Calculated properties

- InGaZnO₄ with an amorphous structure, O atom (bonded to 2 In, 1 Ga and 1 Zn; 2.50 Å from the defect) at an O vacancy holding one H (charge -1; as H on metal; the missing O was bonded to 2 In, 1 Ga and 1 Zn; nearest metals In at 2.1 Å, Ga at 2.1 Å, Zn at 2.2 Å, In at 2.3 Å and Zn at 3.3 Å): HSE06 on r2SCAN geometries (remark: such values missed their lab check; a learned potential made the glass; it may ionize in a larger cell; metals trap two of the electrons, and in HSE06 such forms are almost never as stable as charge +1; the sign means little, as η is near 1) electric quadrupole coupling constant C_Q of the O-17 nucleus -1.65 MHz